AM05 run on GaN, +3% biaxial strain in the (11-20) plane finished: energy difference ΔE with respect to the unstrained lattice = 23.41 meV per atom, average in-plane normal stress (+ tensile, − compressive) = 11.00 GPa
DFT-HSE06 run on 4H-Ag (space group #194), -1.2% uniaxial strain along [11-20] (remark: doubtful) finished: energy difference ΔE with respect to the unstrained lattice = 0.299 meV per atom
r2SCAN-L run on In3Ga2P4As (space group Imm2), -1.5% biaxial strain in the (001) plane, other dimensions held finished: energy difference ΔE with respect to the unstrained lattice = 5.811 meV per atom, average in-plane normal stress (+ tensile, − compressive) = -2.444 GPa
DFT-PBEsol run on Al₂PSb (space group #160), -3% biaxial strain in the (10-10) plane finished: energy difference ΔE with respect to the unstrained lattice = 18.91 meV per atom, average in-plane normal stress (+ tensile, − compressive) = -4.129 GPa
MS-PBEl run on chalcopyrite CuBSe₂ (space group #122), -1.5% uniaxial strain along [110] finished: energy difference ΔE with respect to the unstrained lattice = 2.062 meV per atom, σ_uniaxial (tensile > 0) = -2.226 GPa
rSCAN run on rock-salt ZrN (space group #225), +4.5% shear strain between [001] and [110] (remark: doubtful) finished: energy difference ΔE with respect to the unstrained lattice = 8.696 meV per atom
DFT-PBEsol run on ScNbO4 (space group C2/m), +0.8% biaxial strain in the (001) plane finished: energy difference ΔE with respect to the unstrained lattice = 1.882 meV per atom, average in-plane normal stress (+ tensile, − compressive) = 2.739 GPa
DFT-r2SCAN run on LiCu3TiTe4 (space group P-43m), +3% biaxial strain in the (111) plane finished: energy difference ΔE with respect to the unstrained lattice = 8.926 meV per atom, average in-plane normal stress (+ tensile, − compressive) = 1.863 GPa